DFT results

When the (100) surface of MgBiS2Br in C2/m (6.3 Å film) is calculated with vdW-DF-C09, the ionization potential (IP) is 5.21 eV.
When the (001) surface of CdPb4S5 in Immm (film thickness 10.3 Å) is calculated with r2SCAN, the ionization potential (IP) is 4.38 eV.
When the (110) surface of laurionite-type SrHOI (film thickness 9.2 Å) is calculated with r2SCAN+rVV10, the ionization potential (IP) is 6.07 eV.
We ran HSE06 on the (100) surface of PtSrBaO3 in C2/m (film thickness 6.5 Å) and found that its ionization potential (IP) is 2.96 eV.